Computed values

RPBE//rev-vdW-DF2 predicts that the reaction WCl6* + Si* → WCl5* + SiCl* on Si-terminated tetragonal WSi2(112) (remark: this method puts whole depositions too far uphill) has a reaction energy (each species adsorbed separately) of -0.50 eV.

RPBE//rev-vdW-DF2 gives PO* → O* + P* on Ni-terminated δ-Ni2Si(100) (b < a < c setting) (remark: not checked against measurements; the surface itself rearranges) a reaction energy (each species adsorbed separately) of -0.79 eV.

optB88-vdW//rev-vdW-DF2 gives the elementary step CH3C(C)O* + * → CH3CO* + C* on Co(0001) (remark: not checked against measurements) a reaction energy (each species adsorbed separately) of 0.38 eV.

RPBE//r2SCAN+rVV10 predicts that the reaction Cl* + H* → HCl(g) (recombinative desorption) at the two atoms of one dimer (Si-Cl and Si-H) on Si(001)-(2×1), otherwise clean, 1 subsurface Ga atom under the site (cell cross-section 2.36 nm² parallel to the surface) (remark: not checked against measurements) has a reaction energy (to the separated products) of 2.27 eV.

r2SCAN+rVV10 predicts that the etch step Cl2(g) → 2 Cl (each on 3 W) (Cl2 breaking its Cl-Cl bond) on bare WC(0001), ending in W (0.88 nm² cell) (remark: not checked against measurements) has a reaction energy (from the separated reactants to the product) of -6.23 eV.

optB88-vdW//rev-vdW-DF2 gives the conversion of adsorbed CH3C(O)C(CH)CH2 and adsorbed oxygen into adsorbed CH2C(CH)C(CH2)O and adsorbed OH on Ru(10-11) (remark: not checked against measurements) a reaction energy (each species adsorbed separately) of 0.39 eV.

optB88-vdW//rev-vdW-DF2 predicts that the reaction cyclo[C(CH2CH3)CH2CH2CHCH]* → EtCpH* + H* on Co/Si-terminated CoSi2(110) (EtCpH: 1-ethylcyclopentadiene) (remark: not checked against measurements) has a reaction energy (each species adsorbed separately) of -0.03 eV.

optB88-vdW//rev-vdW-DF2 gives the reaction Ti(N(CH3)2)* + H* → Ti* + HN(CH3)2* on Si-terminated C49-TiSi2(021) (axes a < c < b) (remark: this method puts whole depositions too far uphill) a reaction energy (each species adsorbed separately) of 0.81 eV.